Simulation summary

crystal & case & functional & remark & result \\
\hline
amorphous In2O3 & O atom (of those within 4 Å) whose 1s level changes most at an O vacancy (charge +2) & r2SCAN with half a core hole & such values missed their lab check; a learned potential made the glass; some sites aren't minima in HSE06; some sites include a lasting rearrangement of the glass & normalized first moment of the O K-edge absorption spectrum over 528–548 eV (1 eV broadening, calibrated to the measured ZnO peak, 29-site average) 538.21 eV; spectral centre of mass of the O K-edge absorption (528 to 548 eV, 1 eV smearing, calibrated using the measured peak of ZnO, minimum among 29 sites) 537.69 eV; center of gravity of the O K-edge absorption spectrum between 528 and 548 eV (broadened by 1 eV, calibrated against the measured peak of ZnO, highest of 29 sites) 538.78 eV; 1σ spread of the O K-edge absorption centroid over 29 sites 0.25 eV; site-averaged O K-edge XANES centroid for O coordinated by 3 In (17 sites, range 528–548 eV, broadening 1 eV, aligned to the experimental ZnO peak) 538.27 eV; site-averaged O K-edge XANES centroid for O coordinated by 4 In (11 sites, range 528–548 eV, broadening 1 eV, aligned to the experimental ZnO peak) 538.12 eV \\
In-Zn-O in the amorphous phase (In:Zn at. ratio 1:3) & random O atom, without defects & r2SCAN with a full core hole & such values missed their lab check; a learned potential made the glass & center of gravity of the O K-edge absorption between 528 and 548 eV, averaged over the 13 sites with 2 In and 2 Zn nearest neighbors (1 eV broadening, calibrated against the experimental ZnO peak) 538.35 eV; center of gravity of the O K-edge absorption between 528 and 548 eV, averaged over the 4 sites with 3 In and 1 Zn nearest neighbors (1 eV broadening, calibrated against the experimental ZnO peak) 538.34 eV; center of gravity of the O K-edge absorption between 528 and 548 eV, averaged over the 22 sites with 1 In and 3 Zn nearest neighbors (1 eV broadening, calibrated against the experimental ZnO peak) 538.55 eV; site-averaged O K-edge XANES centroid for O coordinated by 4 Zn (9 sites, range 528–548 eV, broadening 1 eV, aligned to the experimental ZnO peak) 538.67 eV \\
amorphous multicomponent oxide with In, Ga and Zn cations in a mole ratio of 1:1:4 & O atom (of those within 4 Å) whose 1s level changes most at an O vacancy (charge +2) & r2SCAN with half a core hole & such values missed their lab check; a learned potential made the glass; some sites include a lasting rearrangement of the glass & 5-site mean of the normalised first moment M1/M0 of the O K-edge XAS for absorbers bonded to 1 In, 1 Ga and 1 Zn (528–548 eV integration window, 1 eV broadening, calibrated against the measured ZnO peak) 538.70 eV; site-averaged O K-edge XANES centroid for O coordinated by 4 Zn (4 sites, range 528–548 eV, broadening 1 eV, aligned to the experimental ZnO peak) 538.73 eV; O K-edge onset shift relative to the same atom without the defect, averaged over 24 sites -0.19 eV; lowest value over 24 sites of the oxygen K-edge X-ray absorption onset shift, referenced to the same atom without the defect -1.13 eV; ΔE_onset (O K-edge XAS, same atom with defect minus without, max over 24 sites) 0.63 eV; 1σ dispersion of the change in onset position of the oxygen K absorption edge over 24 sites 0.50 eV \\
amorphous In-Ga-Zn oxide (In:Ga:Zn = 10:1:1) & O atom (of those within 4 Å) whose 1s level changes most at an O vacancy (charge +2) & r2SCAN with half a core hole & such values missed their lab check; a learned potential made the glass; some sites aren't minima in HSE06; some sites include a lasting rearrangement of the glass & 3-site mean of the normalised first moment M1/M0 of the O K-edge XAS for absorbers bonded to 2 In, 1 Ga and 1 Zn (528–548 eV integration window, 1 eV broadening, calibrated against the measured ZnO peak) 538.49 eV; site-averaged O K-edge XANES centroid for O coordinated by 3 In (6 sites, range 528–548 eV, broadening 1 eV, aligned to the experimental ZnO peak) 538.44 eV; center of gravity of the O K-edge absorption between 528 and 548 eV, averaged over the 8 sites with 3 In and 1 Zn nearest neighbors (1 eV broadening, calibrated against the experimental ZnO peak) 538.12 eV; site-averaged O K-edge XANES centroid for O coordinated by 4 In (10 sites, range 528–548 eV, broadening 1 eV, aligned to the experimental ZnO peak) 538.15 eV; O K-edge onset shift relative to the same atom without the defect, averaged over 33 sites -0.24 eV; lowest value over 33 sites of the oxygen K-edge X-ray absorption onset shift, referenced to the same atom without the defect -1.08 eV \\